rearranged form of amorphous Al2O3 with F, recoil ejection of O from the surface, kick along the outward normal to the O atom, which has 2 O-Al bonds to the surface and lies 2.28 Å below the highest atom, 1.11 nm² cell at 0 K, one trajectory after a recoil of 10.96 eV by r2SCAN molecular dynamics (remark: a learned potential made the glass) => greatest force pulling the O back 6.59 eV/Å, rise of the O at the greatest force 0.98 Å, angle of its flight from the normal (as the O comes clear) 47 degrees, kinetic energy of its lateral motion (as the O comes clear) 0.24 eV, kinetic energy of the slab (as the O comes clear) 0.68 eV, largest displacement in the slab (as the O comes clear) 0.35 Å